orthorhombic Si₂CN₄ (silicon carbodiimide nitride) [#41], Mg replacing Si (MgSi), each chemical potential set to the energy per atom of the pure element; DFT-HSE06 (remark: not checked against measurements); ΔH_f (E_F = E_VBM + E_g/2): 2.12 eV; ground-state defect charge for E_F − E_V = E_g/2: -2 e; formation energy E_f of the defect with charge 0 for a Fermi level at the top of the valence band: 5.60 eV; formation energy E_f of the defect with charge -1 for a Fermi level at the top of the valence band: 6.39 eV; formation energy E_f of the defect with charge -2 for a Fermi level at the top of the valence band: 7.93 eV
gas-phase reaction AlHCl2 → AlCl2 + H; a collision-limit estimate on CCSD(T)//PBE0-D3(BJ) with Lindemann falloff (remark: not checked against measurements); decadic logarithm of the maximum rate coefficient in s⁻¹ at 300 °C in 100 Pa of N₂: -19.3
2H-molybdenum diselenide, Mg replacing Mo (MgMo), each chemical potential set to the energy per atom of the pure element; rev-vdW-DF2 with HSE06 band edges (remark: not checked against measurements); ΔH_f (E_F = E_VBM + E_g/2): 2.54 eV; ground-state defect charge for E_F − E_V = E_g/2: -1 e
adsorbate-free Si(100) with dimers buckled in a p(2×2) pattern relative to a-Al₂O₃ (OH coverage 7.2 nm⁻²), initial uptake of SiH3Cl with no inhibitor, precursor pressure of 10 Pa; transition-state theory on HSE06-D3(BJ)//r2SCAN+rVV10 (no better than guessing on published processes) (remark: r2SCAN+rVV10 missed its lab check on sticking probabilities; first steps on ideal surfaces, not a film's selectivity; one patch of a glass that a learned potential made; the slab has a lower form; this approach missed its lab check on selectivity; uptake on Al2O3 may be too high); log10 R_uptake(bare Si) − log10 R_uptake(Al₂O₃) at 400 °C: 1.2; log10 R_uptake(bare Si) − log10 R_uptake(Al₂O₃) at 500 °C: 1.2; log10 R_uptake(bare Si) − log10 R_uptake(Al₂O₃) at 600 °C: 0.6
Co(CO)₃(NO) adsorbate on a clean TiN(100) substrate, intact molecule, surface coverage 0.86 nm^-2; r2SCAN+rVV10 (remark: partly dissociated, with a bond stretched by over 18%); deformation energy of the substrate: 2.30 eV; molecular deformation energy on adsorption: 3.48 eV; interaction term of the adsorption energy, with adsorbate and surface in their deformed geometries: -8.44 eV; nonlocal vdW term of the adsorption energy: -0.60 eV
aqueous [Cu(P₂O₇)(H₂O)₄]²⁻ ion, octahedral, doublet, ligand bound by 2 phosphoryl O; ligand, in any protonation state: pyrophosphate; ωB97M-V/SMD//B3LYP-D4 with no outer waters; Wiberg bond order from Cu to the ligand's phosphoryl O: 0.25; lowest Cu–OH2 Wiberg bond index: 0.05; largest Cu–water Wiberg bond order: 0.15
neutral Rb atom interacting with a neutral Pt atom in vacuum, lowest-lying electronic state obtained; scalar-relativistic r2SCAN; highest occupied molecular orbital (HOMO) energy at r = 0.8 Å: -2.37 eV; highest occupied molecular orbital (HOMO) energy at r = 0.9 Å: -2.62 eV; highest occupied molecular orbital (HOMO) energy at r = 1 Å: -2.83 eV; highest occupied molecular orbital (HOMO) energy at r = 1.1 Å: -3.00 eV; highest occupied molecular orbital (HOMO) energy at r = 1.2 Å: -3.12 eV; highest occupied molecular orbital (HOMO) energy at r = 1.3 Å: -3.20 eV
trigonal Mg₃Au [#165], r²SCAN geometry; LAK; resistivity–mean free path product for transport along a, constant-λ approximation: 15.0 ×10⁻¹⁶ Ω m²; ρ₀λ product along c (constant mean free path approximation): 19.9 ×10⁻¹⁶ Ω m²; ρλ product (constant mean free path, from the direction-averaged conductivity): 16.4 ×10⁻¹⁶ Ω m²